Simulation summary

- NaLuTe2 (R-3m, No. 166): strained cells' levels (r²SCAN, without spin-orbit coupling) deformation potential constant E1 for electrons 2.9 eV